r2SCAN run on asymmetric tilt grain boundary in fcc Rh with tilt axis [111], θ = 38.2° and GB planes (0 1 1̄)/(5̄ 8 3̄) finished: interfacial excess volume per unit area = 0.31 angstrom, smallest distance between two Rh atoms = 2.48 angstrom
r2SCAN run on amorphous In-Zn-O with In:Zn = 1:3, O atom (bonded to 1 In and 3 Zn; 2.91 Å from the defect) at an O vacancy holding one H (charge -1; as H on metal; the missing O was bonded to 3 In and 1 Zn; nearest metals In at 1.7 Å, Zn at 2.0 Å, Zn at 2.2 Å, Zn at 2.7 Å and Zn at 3.0 Å) (remark: such values missed their lab check; a learned potential made the glass; it may ionize in a larger cell; metals trap two of the electrons, and in HSE06 such forms are almost never as stable as charge +1; the sign means little, as η is near 1) finished: C_Q(¹⁷O) = -2.39 MHz, electric field gradient asymmetry parameter = 0.99
PBE0-D3(BJ)//ωB97X-D3(BJ) run on the gas-phase dissociation FeCpH(CO)2 → FeH(CO)2 + Cp (remark: not checked against measurements; the double hybrid and the other functionals disagree; a ground state's spin is unsure) finished: bond cleavage energy at 0 K = 3.91 eV
HSE06 on r²SCAN geometries run on amorphous In-Ga-Zn oxide (In:Ga:Zn = 2:1:3), Zn atom (bonded to 4 O; to 5 O without the defect; 2.37 Å from the defect) at an O vacancy holding two H (charge 0; as two H on metals; the missing O was bonded to 1 In and 2 Zn; nearest metals Zn at 2.2 Å, In at 2.2 Å, Zn at 2.4 Å, In at 2.9 Å and Zn at 3.2 Å) (remark: such values missed their lab check; a learned potential made the glass) finished: C_Q(⁶⁷Zn) = 56.1 MHz
LAK on r²SCAN geometries run on underdense amorphous InGaZnO₄ of density 5.53 g/cm³, Zn atom (bonded to 4 O; 3.82 Å from the defect) at an O vacancy (charge +2; the missing O was bonded to 2 In and 1 Zn; nearest metals Zn at 2.8 Å, In at 2.9 Å, Zn at 3.2 Å, In at 3.3 Å and Ga at 3.6 Å) (remark: such values missed their lab check; a learned potential made the glass) finished: C_Q(⁶⁷Zn) = 32.2 MHz
DD-r²SCAN run on monoclinic hafnium zirconate (Pc, No. 7), vacancy–N defect pair (v(O)–N(O)), ordered alloy, lowest-energy configuration for each charge state (remark: its two charges lie on unlike sites or axes; not checked against measurements) finished: acceptor ionization energy (−/0) = 4.53 eV, pressure dependence of the (0/-1) level above E_V, d(E_T − E_V)/dP = 2 meV/GPa, d[E_C − ε(0/-1)]/dP = 12 meV/GPa
RPBE on r²SCAN geometries run on an extra Mo atom in amorphous Cu50Ta50, relaxed from the largest voids, mean over sites (remark: the same calculation in r2SCAN missed its lab check; a learned potential made the glass; single hops understate the barrier to diffusion) finished: minimum single-hop barrier = 0.87 eV
PBEsol run on polar orthorhombic (Pca21) Hf0.5Zr0.5O2 with Ti on 18.8% of the cation sites, stress-free, one quasi-random Hf13Zr13Ti6O64 cell, uniform polarization reversal through the tetragonal structure (remark: not checked against measurements; the tetragonal structure is distorted) finished: ΔE_sw (switching barrier) = 47.6 meV per formula unit, total energy change on polarization reversal with the dopant configuration frozen = -1.5 meV per formula unit, switched charge density along c divided by two (P_s) = 53.2 μC/cm²
rev-vdW-DF2 run on 5-atom Rh nanocluster on a bare rutile TiO₂(110) support, most stable configuration found, no reaction with the surface (remark: the same calculation in r2SCAN+rVV10 missed its lab check; depends on the slab's thickness) finished: energy per atom to break the cluster up completely into isolated adatoms on the surface = 1.31 eV, adatom detachment energy (one atom, final state an isolated adatom) = 2.07 eV, excess energy per atom relative to the bulk metal = 1.96 eV, E_bind per atom, free-atom reference (positive = stable) = 4.15 eV, ΔE of fission into supported clusters of size 3 and 2 = 2.60 eV
r²SCAN on r²SCAN+rVV10 geometries run on pristine iridium (111) substrate, surface Ir atom (bonded to 9 Ir, and to Hf of the adsorbate; level with the adsorbate-free surface's top heavy atom) beside intact adsorbed HfCl4, at a coverage of 0.98/nm² finished: ground-state Bader charge of Ir = -0.44 e, atoms-in-molecules (AIM) charge on Ir with the core vacancy present and its charge counted = -0.56 e
r²SCAN+rVV10 on rescaled rev-vdW-DF2 geometries run on one Sn atom replacing one Al atom 5.8 Å under the Al-terminated (100) face of RuAl (remark: the same calculation in rev-vdW-DF2 missed its lab check on pure metals) finished: E_sub (Sn replacing Al, solid α-Sn and solid Al references) = 1.33 eV
r2SCAN run on Ru at a Σ = 13 (510)[001] symmetric tilt GB in face-centred cubic Cu, solute coverage of one atom per 0.98 nm² (remark: not checked against measurements) finished: solute segregation energy at the fracture surface, lowest-energy site of both surfaces, relative to a substitutional site in bulk Cu (negative means attraction to the surface) = -0.04 eV
ωB97M-V//ωB97X-D3(BJ) run on gaseous Mg(EtCp)⁺, cation of: (ethylcyclopentadienyl)magnesium finished: spin multiplicity of the ground state = 1
HSE06 on r²SCAN geometries run on amorphous In-Zn oxide (In:Zn = 1:5), O atom (bonded to 4 Zn at 1.92 to 2.06 Å) (the lower in coupling of 2 such), defect-free, quenched sample 1 (remark: such values missed their lab check; a learned potential made the glass) finished: C_Q(¹⁷O) = -2.04 MHz
harmonic transition-state theory on rev-vdW-DF2 run on step MoO₂Cl₂* + Si* → MoO₂Cl* + SiCl* on the Si-terminated (112) facet of the tetragonal phase of MoSi₂ (remark: this method missed its lab check on barriers; the surface itself rearranges) finished: log10(k_f/s⁻¹) at 200 °C, per site at unit coverages = 5.9, log10(k_f/s⁻¹) at 300 °C, per site at unit coverages = 7.1, log10(k_f/s⁻¹) at 400 °C, per site at unit coverages = 8.0, log10 of the site-normalized backward rate constant in s⁻¹ at unit coverages, 300 °C = 2.7
r²SCAN+rVV10 run on clean (0001) surface of ruthenium, reaction [C6H6N]* + Ru(PhEt)(Et-chd) → [C6H6N]Ru(PhEt)* + Et-chd (Ru(PhEt)(Et-chd) = (1-ethyl-1,4-cyclohexadiene)(ethylbenzene)ruthenium) at a full inhibitor layer of aniline (bound by aniline → C6H6N* + ½ H2; 1.9 per nm²), 1.57 nm² supercell (remark: not checked against measurements; from a constrained structure, not a true saddle; the true top may be higher) finished: transition-state energy relative to the separated reactants = 0.45 eV, E_a from the adsorbed state = 1.60 eV
PBE0-D3(BJ)//ωB97X-D3(BJ) run on gas-phase dissociative ionization e⁻ + SiMe2(OSiH3) → SiMe2⁺ + SiH3O + 2 e⁻ (remark: not checked against measurements) finished: 0 K thermochemical threshold energy = 12.13 eV
PBEsol on r²SCAN geometries run on Ti2N (P42/mnm), Co on N's site, rich limits set by the pure elements or spontaneous vacancies, ignoring other compounds (remark: not checked against measurements) finished: Co impurity formation energy in the Ti-rich limit, referenced to bulk Co = 1.82 eV, Co impurity formation energy in the N-rich limit, referenced to bulk Co = 6.24 eV
r²SCAN+rVV10 run on Si2Cl6 adsorbed on Si(111), with one CH3 on each top Si atom, coverage 0.87 per nm², intact finished: shortest non-bonded adsorbate Cl to surface H distance = 2.93 angstrom, largest Si-Si bond length change upon adsorption = 0.030 angstrom, maximum change in Si–Cl bond length upon adsorption = 0.002 angstrom
DLPNO-CCSD(T)/CBS//B3LYP-D4 plus ωB97M-V/SMD solvation run on NH₃ + Si(OH)₃(OSiF₃) → SiF₃(NH₂) + Si(OH)₄ (in water), un-ionized molecules at 1 M in pure water, without explicit solvation (remark: checked against only a few measurements) finished: G(products) − G(reactants) at 25 °C = 34.6 kJ/mol
rev-vdW-DF2 run on CoH(PF₃)₂(ads) on CoSi₂(111) with Si termination finished: shortest Co–Si bond length between adsorbate and surface = 2.42 angstrom, shortest Co(adsorbate)–Co(surface) bond length = 2.74 angstrom, shortest H–Co bond length between adsorbate and surface = 1.71 angstrom, r(Co–P) within the adsorbate = 2.09 angstrom, r(F–P) within the adsorbate = 1.58 angstrom, r(Co–H) within the adsorbate = 1.70 angstrom
HSE06+D3(BJ)//r²SCAN+rVV10 run on Ir_2/β-Si₃N₄(101̄0) with surface NH₂ and NH densities of 4.5 and 4.5 nm⁻², respectively, no chemical reaction with the support (remark: the same calculation in r2SCAN+rVV10 missed its lab check; may include a change of the surface itself; an atom lies within the surface; a lower flat form between the capping groups may have been missed; rests on an intact structure that is metastable against reacting with the surface) finished: energy of the heaped or upright form less the flat-lying form = 0.11 eV
DLPNO-CCSD(T)/CBS//B3LYP-D4 plus ωB97M-V/SMD solvation with no outer waters run on formation of [Au(C₂H₇NO)(H₂O)]⁺ from [Au(H₂O)₂]⁺ and C₂H₇NO in aqueous solution with release of H₂O, ligand, in any protonation state: ethanolamine (remark: the same calculation in ωB97M-V/SMD missed its lab check; the method's mean absolute error on like measurements is 9.5 log units) finished: log K for binding at 25 °C = 15.7
transition-state theory on r²SCAN+rVV10 run on H-covered 4H-SiC(0001̄) surface with steps one bilayer high, reaction H* + H* → H2(g) (recombinative desorption) at two neighbouring atoms of a step's edge (Si-H and Si-H), 2.62 nm² surface cell (remark: this method missed its lab check on barriers; a spin crossing wasn't calculated) finished: log10 of the rate constant in s⁻¹ at 1100 °C = 3.2, log10 of the rate constant in s⁻¹ at 1350 °C = 5.0, log10 of the rate constant in s⁻¹ at 1600 °C = 6.3